Computed values

[ωB97X-D3(BJ)] an intermediate of the gas-phase ligand exchange Rh(EtCp)(cod) + AlCl3 → Rh(cod)Cl + Al(EtCp)Cl2, singlet, with both the old and the new bonds; cod: 1,5-cyclooctadiene: Rh–C separation for the bond that undergoes scission in the reaction = 2.36 Å, Rh-C MBO (bond broken on reaction) = 0.62, Al–Cl separation for the bond that undergoes scission in the reaction = 2.20 Å, Al-Cl MBO (bond broken on reaction) = 0.74, Rh–Cl separation for the bond created by the reaction = 2.42 Å, Mayer bond order of the Rh–Cl bond formed in the reaction = 0.49